Simulation summary

crystal  symmetry  functional  Hill-averaged shear modulus GH [GPa]  VRH Young's modulus [GPa]  highest Γ-point phonon frequency of the simulation cell [cm⁻¹]  formation energy referenced to the R3̄c phases of Zr₃O and Hf₃O [meV/atom]  VRH Poisson's ratio  longitudinal wave velocity of the polycrystalline aggregate [km s⁻¹]
Zr₂HfO  C2/c, No. 15  MACE-MPA-0 (machine-learned potential)  57.69  153.1  406.7  9.827  0.327  5.077